Computed values

When a freestanding sheet of B2O3 (R-3c) (3 layers) is calculated with r2SCAN+rVV10, the cleaving energy is 0.35 J/m².
We ran DFT (PBEsol) on B3AlN4 (P3m1) and found that its lattice parameter a is 2.689 Å, its unit-cell edge length c is 8.932 Å, its volumetric mass density is 3.426 g/cm3, its average nearest-neighbor distance is 1.584 Å and its closest atom–atom distance is 1.523 Å.